DFT results

According to DFT (PBEsol), the [1-12]-oriented step edge on the (110) face of Cu (Fm-3m, cubic) (vicinal model: unreconstructed (11 9 -1), single-height steps, terrace width = 10.3 Å) (remark: the same calculation in r2SCAN+rVV10 missed its lab check) has a step formation energy per period of 176 meV and a step formation energy per length of 40.3 meV/Å.
At the DFT (PBEsol) level, the [011]-oriented step edge on the (100) face of Ir (Fm-3m, cubic) (vicinal model: unreconstructed (7 -1 1), single-height steps, terrace width = 9.5 Å) (remark: the same calculation in r2SCAN+rVV10 missed its lab check) shows a step formation energy per period of 207 meV and a step formation energy per length of 76.2 meV/Å.